Computed values

HSE06 run on TaRuCN (Amm2) finished: average volume per atom = 10.4 Å³ per atom
PBEsol run on Zr2Ta3Al (Cmmm) finished: average volume per atom = 18.6 Å³ per atom
r²SCAN run on PbO2 (I4/m), -1.5% uniaxial strain along [110] finished: E_strained − E_unstrained = 0.444 meV atom⁻¹, uniaxial stress σ (positive in tension) = -0.526 GPa
r²SCAN run on SnPdScMg (F-43m) finished: formation energy = -0.63 eV atom⁻¹